Simulation summary

Compound  Symmetry  System  Functional  Remark  Result
NiCo2Te4  #141  -  r²SCAN  -  unit cell dimension a 7.459 Å; lattice parameter c 10.55 Å
TaV5W6  #71  -  PBEsol+DMFT  -  calculated bandgap energy 0.00 eV
FeCo4  #187  -  EAM (force field)  -  C44 56.09 GPa; Poisson's ratio (Voigt–Reuss–Hill average) 0.354
CsVI3  #194  -  PBEsol+DMFT  not the ground state  largest screened d-shell local moment in the paramagnetic phase 3.004 Bohr magnetons; largest instantaneous d-shell magnetic moment 3.090 Bohr magnetons
Ga2AsSb  P1  neutral Sb vacancy (site 4 of 4), 48-atom cell, from the pure elements  r2SCAN+D3(BJ)  doubtful: it includes the strain energy of another functional's geometry  defect formation energy 2.88 eV
Sb4Te3  #166  Cd(Sb) center (3-fold site), sublattice concentration 1/16  TM  doubtful: it includes the strain energy of another functional's geometry  substitution energy 0.58 eV
IrPt7  #225  -  HISS  -  near-Fermi-level density of states (DOS, window half-width ≈ 0.4 eV) 1.099 states/eV per atom
InTaO4  C2  -  GGA-PBEsol  -  calculated bandgap energy 3.35 eV
Sc5Ir4In (1 1 0) surface  #123  film 8.8 angstroms in thickness  r²SCAN  -  average nearest-neighbor distance ⟨dNN⟩ 2.724 Å; geometric slab thickness excluding atomic radii 7.074 Å; smallest interatomic separation 2.660 Å
YSc2Hf3C6  #12  -  r²SCAN  -  density 8.248 g/cm³; average nearest-neighbor distance ⟨dNN⟩ 2.311 Å; unit cell dimension a 5.771 Å; unit cell dimension b 9.997 Å; lattice parameter c 5.814 Å; lattice angle β of the conventional cell 109.3 deg
Zr2NbPd (1 1 0) surface  #123  film 9.5 angstroms in thickness  GGA-PBEsol  -  specific surface energy 1.98 J m-2
In2Ga3As4Sb  #119  -  HSE  -  calculated widest band gap in the vicinity of the Fermi level 0.424 eV; calculated occupied-unoccupied gap 0.424 eV
CsCdAs (1 0 0) surface  #129  film 13.8 angstroms in thickness  HSE  -  calculated lowest direct bandgap 0.905 eV
Cs2Li3Br5 (0 1 0) surface  #12  film 6.5 angstroms in thickness  HISS+SOC  -  electron affinity χ 1.38 eV
AuIn3  #59  -  PET-OMat-S (machine-learned potential)  doubtful: it relaxed to a cell whose proportions differ from the given one's by over 8%  atomic volume 25.0 Å^3/atom
YGaI4  #12  V(I)× center (next to 2 Ga and 1 Y), 36-atom supercell, referenced to the pure elements  rVV10  doubtful  defect formation energy 3.13 eV
stannite Cu2CdSiTe4  #121  Br(Te) center, sublattice concentration 1/16  HSE  -  calculated widest band gap in the vicinity of the Fermi level 0.754 eV; calculated occupied-unoccupied gap 0.754 eV; net spin magnetisation per cell 1 Bohr magnetons; largest on-site spin moment 0.219 Bohr magnetons
FrNa2SbS4 (1 0 0) surface  #121  film 11.0 angstroms in thickness  r²SCAN  -  ionization potential (IP) 6.00 eV
Chevrel-phase Mo6TlS8  -  Cl(S) center (3-fold site), sublattice concentration 1/16  GFN1-xTB (tight binding)  -  near-Fermi-level density of states (DOS, window half-width ≈ 0.4 eV) 0.996 states/eV per atom
chalcopyrite ZnGeSb2  -  V(Zn)× center, 32-atom supercell, referenced to the pure elements  r2SCAN+SOC  doubtful: it includes the strain energy of another functional's geometry  defect formation energy 1.46 eV
PtCuAl  #216  -  GGA-PBEsol  -  C44 6.25 GPa; Poisson's ratio (Voigt–Reuss–Hill average) 0.477; longitudinal wave velocity of the polycrystalline aggregate 3.943 km s⁻¹; polycrystalline transverse sound velocity 0.820 km s⁻¹; Debye temperature from elastic constants 110.2 K
AuCu5Ga2  I4/mmm  -  HSE12  -  near-Fermi-level density of states (DOS, window half-width ≈ 0.4 eV) 0.222 states/eV per atom
Zr4IrPt7Ag4  #71  middle impurity pair  r2SCAN+SOC  doubtful: it includes the strain energy of another functional's geometry  binding energy Eb of the defect pair (negative for attraction) 0.008 eV
SrPdPO5  #15  Li(i)× center, cell size N_atoms = 32  rMS-RPBEl  -  near-Fermi-level density of states (DOS, window half-width ≈ 0.4 eV) 0.215 states/eV per atom
stannite Cu2HgSnSe4  #121  Ti(Cu) center, sublattice concentration 1/8  SevenNet-l3i5 (machine-learned potential)  -  substitution energy -0.99 eV
ScPt2Zn2Ga2  #166  Sc(Ga)× center, 28-atom supercell, referenced to the pure elements  HSE  doubtful: it includes the strain energy of another functional's geometry  defect formation energy -0.86 eV
Ca4Mg  #87  -  r2SCAN+D3(BJ)-ATM  -  near-Fermi-level density of states (DOS, window half-width ≈ 0.4 eV) 1.040 states/eV per atom
Mg4TeSeS10  P-1  -  r²SCAN  -  atomic volume 21.2 Å^3/atom
Pb3Sn2S2Te3  #8  Al(Sn) center (next to 3 S and 3 Te), sublattice concentration 1/6  HSE  -  calculated widest band gap in the vicinity of the Fermi level 0.577 eV; calculated occupied-unoccupied gap 0.000 eV
Zr3GaC2  #194  -  DFT-LDA  -  near-Fermi-level density of states (DOS, window half-width ≈ 0.4 eV) 0.303 states/eV per atom
HfMoN2 (0 1 0) surface  #62  film 4.5 angstroms in thickness  r²SCAN  -  average nearest-neighbor distance ⟨dNN⟩ 2.025 Å; geometric slab thickness excluding atomic radii 3.015 Å; smallest interatomic separation 1.979 Å
NaFeSO4F  #2  N(O) center (site 4 of 4), sublattice concentration 1/16  r2SCAN+rVV10  -  calculated widest band gap in the vicinity of the Fermi level 1.535 eV; calculated occupied-unoccupied gap 0.000 eV